| Compound | Space group | Case | Method | Distance between Pd and its nearest neighbor Se in the +1 charge state [Å] | Distance of the Pd atom from the lattice site, charge +1 [Å] | Distance between Pd and its nearest neighbor Se in the 0 charge state [Å] | Distance of the Pd atom from the lattice site, charge 0 [Å] | Distance between Pd and its nearest neighbor Se in the -3 charge state [Å] | Distance of the Pd atom from the lattice site, charge -3 [Å] |
|---|---|---|---|---|---|---|---|---|---|
| monoclinic As2Se3 | P21/c | Pd on As's site, on the 4e site with 3 Se neighbours at a mean 2.42 Å | r2SCAN+rVV10 | 2.46 | 0.54 | 2.48 | 0.46 | 2.41 | 1.25 |